The reaction MoOF3* + H2 → MoHOF2* + HF on wurtzite CoO(0001) with 5.7 bridging OH per nm² (a model of cobalt's native oxide), carrying the product of MoOF4 → MoOF3* + F* (1.40 nm² cell, gas at 10 Pa) was studied in transition-state theory on optB88-vdW//r2SCAN+rVV10 (remark: not checked against measurements; a lower path may exist; a spin crossing wasn't calculated; its electronic state is in doubt; the precursor's own reaction is doubtful; the products lie above the transition state; the saddle covers only part of the step; this method nearly closes the oxide's gap), where its log10 of the net rate per site in s⁻¹, ignoring competing reactions (150 °C) equals -13.8, its log10 of the net rate per site in s⁻¹, ignoring competing reactions (250 °C) equals -10.1, its log10 of the net rate per site in s⁻¹, ignoring competing reactions (350 °C) equals -7.7 and its log10 of the net rate per site in s⁻¹, ignoring competing reactions (450 °C) equals -6.0.
The reaction Hf(NMe2)4 → C8H23HfN4* + H* (by C-H scission, on the surface's metal atoms; Hf(NMe2)4 = tetrakis(dimethylamido)hafnium) at a full inhibitor layer of ethanol (bound by EtOH → C2H5O* + ½ H2; 7.8 per nm²) on clean c-TaN(100), distorted (1.54 nm² cell, gas at 10 Pa) was studied in transition-state theory on rev-vdW-DF2//r2SCAN+rVV10 (remark: not checked against measurements; from a constrained structure, not a true saddle; its electronic state is in doubt; the ideal slab's distortion is peculiar to this cell; with estimated vibrations), where its log10 of the rate constant of the reaction from the adsorbed state in s⁻¹ (250 °C) equals -41.8.
Within transition-state theory on rev-vdW-DF2//r2SCAN+rVV10, the reaction [C4H9O3P]H* + Ru(EtCp)(dmpd) → [C4H9O3P]Ru(EtCp)* + Hdmpd (Ru(EtCp)(dmpd) = (2,4-dimethylpentadienyl)(ethylcyclopentadienyl)ruthenium) at a full inhibitor layer of butylphosphonic acid (bound by BuPO3H2 + OH* → PC4H10O3* + H2O; 3.4 per nm²) on a-SiO2 slab with 4.1 surface OH per nm² (1.45 nm² cell, gas at 10 Pa) (remark: not checked against measurements; one patch of a glass that a learned potential made; the separated products may be too high; the slab has a lower form; with estimated vibrations) is found to have a log10 of the rate constant of desorption of the gaseous product in s⁻¹ (250 °C) of 5.1.
The reaction C5H14NSi* → CH2* + C4H12NSi* at a full inhibitor layer of (dimethylamino)trimethylsilane (bound by SiMe3(NMe2) → SiC5H14N* + ½ H2; 1.9 per nm²) on bare Cu(110) (1.08 nm² cell) was studied in transition-state theory on rev-vdW-DF2//r2SCAN+rVV10 (remark: r2SCAN+rVV10 missed its lab check on layers' densities and losses; the products may lie far above their lowest places; the saddle may be that of another motion; with estimated vibrations), where its log10 of the reverse rate constant in s⁻¹ (250 °C) equals 11.3.